First-principles data

* initially adsorbate-free W(110) slab with F added at an areal density of 10.6 nm⁻², recoil ejection of F from the surface, outermost surface F, 2-fold coordinated to W, one run after a 5.636 eV kick straight out along the normal, lateral cell area 0.85 nm², 0 K: r²SCAN molecular dynamics peak retarding force on the recoiling fluorine atom 3.41 eV/Å, height of the F atom above its initial position when the force peaks 0.62 Å, off-normal flight angle at the point of F escape 0 degrees, in-plane Ek of the F recoil as it escapes the surface 0.00 eV, total kinetic energy of the slab atoms at the moment the F comes clear 0.20 eV, maximum substrate atom displacement at the moment of F escape 0.16 Å
* Si(100)-(2×1), with one H on each dimer atom, then modified (H replaced by F: 0.8 per nm²), recoil ejection of F from the surface, kick along the outward normal to the F atom, which has 1 F-Si bond to the surface and is outermost, 1.18 nm² cell at 0 K, one trajectory after a recoil of 6.766 eV: r²SCAN molecular dynamics peak retarding force on the recoiling fluorine atom 3.82 eV/Å, height of the F atom above its initial position when the force peaks 0.45 Å, off-normal flight angle at the point of F escape 16 degrees, in-plane Ek of the F recoil as it escapes the surface 0.07 eV, total kinetic energy of the slab atoms at the moment the F comes clear 0.30 eV, maximum substrate atom displacement at the moment of F escape 0.43 Å